methylated a-SiO$_2$ slab modeling SiOCH, bearing 2.8 Si-CH$_3$ groups and 1.4 OH groups per nm², reaction O-H* + CoCp(CO)2 → O-Co(CO)2* + CpH (CoCp(CO)2 = dicarbonyl(cyclopentadienyl)cobalt), 1.45 nm² supercell, gas pressure 10 Pa / transition-state theory on ωB97M-V//r2SCAN+rVV10 (remark: r2SCAN+rVV10 missed its lab check on sticking probabilities; one patch of a glass that a learned potential made; the slab may have a lower form) / k$_B$ T² d ln k/dT for the reaction from the adsorbed state at 250 °C: 1.86 eV / base-10 logarithm of the unimolecular rate constant from the adsorbed state in s⁻¹ at 250 °C: -5.3 / log k$_b$ (base 10, backward reaction, s⁻¹) at 250 °C: 8.4 / log10 of the probability of reaction per gas-surface collision at 250 °C: -16.2
low-density a-InGaZnO$_4$ (ρ = 4.75 g/cm³), In atom (neighbours O at 2.02, 2.05, 2.09, 2.19 and 2.28 Å; nearest metal Ga at 2.93 Å; 3.17 Å from the defect) at interstitial H (charge +1; as a hydroxyl; nearest metals Zn at 2.4 Å, In at 2.5 Å, Zn at 2.8 Å, Zn at 2.9 Å and Ga at 3.2 Å) / r2SCAN meta-GGA (remark: not checked against measurements; a learned potential made the glass; includes a lasting rearrangement of the glass; without the cell's charged background, about 0.2 eV higher per unit of positive charge; with the core hole its sign may differ) / In 1s binding energy shift in the initial-state approximation, relative to the In mean in the pristine film: -0.04 eV / change in the atom's initial-state In 1s binding energy on introducing the defect: -0.31 eV
gas-phase dissociation SiCpF2⁻ (rearranged) → SiF2⁻ + Cp / ωB97M-V//ωB97X-D3(BJ) (remark: not checked against measurements) / dissociation energy D_0: 2.98 eV
gaseous phosphine (PH3), P atom (bonded to 3 H), isolated molecule / r2SCAN+rVV10 / length of the P–H bond: 1.42 Å